Calculated properties

The reaction nPrCOOH → C4H7O2* + H* (by O-H scission, opening one of the surface's Si-O bonds; nPrCOOH = butanoic acid) on methylated amorphous SiO2 (a model of SiOCH), with 2.8 Si-CH3 and 1.4 OH per nm² (1.45 nm² cell) was studied in optB88-vdW//r2SCAN+rVV10 (remark: r2SCAN+rVV10 missed its lab check on barriers; one patch of a glass that a learned potential made; the slab may have a lower form), where its E_TS − E_IS, with the adsorbed state as initial state (IS) equals 1.78 eV and its ΔE_TS (vs. separated reactants) equals 0.65 eV.
The etch step (*Si)GeCl3 → *SiCl + GeCl2(g) (GeCl2 leaving; once the site has reacted with 2 Cl2) on Si₀.₅Ge₀.₅(100)-(2×1), with one Cl on each dimer atom (1.22 nm² cell, Ge site starting with 2.17, 2.17 and 2.17 Å bonds to Cl and one 2.52 Å bond to Si) was studied in rev-vdW-DF2//r2SCAN+rVV10 (remark: r2SCAN+rVV10 missed its lab check on barriers; includes the strain of a crowded layer; one random arrangement of the alloy), where its E_act relative to an intermediate state equals 0.19 eV, its reverse barrier from the adsorbed products equals 0.74 eV and its effective barrier including desorption, defined as the largest rise from any state to a later state equals 0.34 eV.
Within r2SCAN+rVV10, the reaction Ru(tmm)(CO)3 → Ru(tmm)(CO)2* + CO (Ru(tmm)(CO)3 = tricarbonyl(trimethylenemethane)ruthenium) on Si(100)-(2×1) with H-Si-Si-H surface dimers (one H per dimer atom) (in-plane cell area 1.18 nm²) (remark: this method missed its lab check on barriers) is found to have an E_TS − E_IS, with the adsorbed state as initial state (IS) of 1.74 eV and a ΔE_TS (vs. separated reactants) of 1.34 eV.
The reaction N-H* + Hf(OtBu)4 → N-Hf(OtBu)3* + tBuOH (Hf(OtBu)4 = tetrakis(tert-butoxo)hafnium) at a full inhibitor layer of butanal (bound by butanal → C4H8O*; 0.9 per nm²) on amorphous Si₃N₄ with 4.3×10¹⁴ cm⁻² NH₂ and 4.3×10¹⁴ cm⁻² NH (in-plane cell area 1.16 nm²) was studied in ωB97M-V//r2SCAN+rVV10 (remark: not checked against measurements; an unconfirmed saddle; crowded by its periodic images; its edge-sharing tetrahedra may be unusually reactive; one patch of a glass that a learned potential made; the slab has a lower form), where its E_TS − E_IS, with the adsorbed state as initial state (IS) equals 0.62 eV.